Calculated properties

Within PBEsol ΔSCF on HSE06 geometries, a Hf atom (bonded to 6 O at 2.00 to 2.14 Å; 2.3 Å from the defect's centre; 4.2 Å into the monoclinic HfO2 from the interface) at an O vacancy (charge +2; 2.5 Å into the monoclinic HfO2 from the interface) in a stack of monoclinic HfO2(001) on amorphous SiO2 (remark: atoms' shifts narrowly missed their lab check; one small model of the interface; the frozen core made Hf's shifts 21% too large in test molecules) is found to have a core-level Hf 4f binding-energy shift (relative to the same atom without the defect) of 0.27 eV, an initial-state part of the Hf 4f shift (relative to the same atom without the defect) of 0.23 eV and a final-state (screening) part of the Hf 4f shift (relative to the same atom without the defect) of 0.04 eV.
Within r2SCAN ΔSCF on HSE06 geometries, a Hf atom (bonded to 5 O at 1.94 to 2.12 Å; 2.4 Å from the defect's centre; 1.2 Å into the amorphous HfO2 from the interface) at an O vacancy (charge +2; 1.8 Å into the amorphous HfO2 from the interface) in a stack of a-HfO₂/a-InGaZnO₄ stack (remark: atoms' shifts narrowly missed their lab check; one small model of the interface; the frozen core made Hf's shifts 21% too large in test molecules) is found to have a core-level Hf 4f binding-energy shift (relative to the mean line inside the amorphous HfO2 without the defect) of 0.59 eV.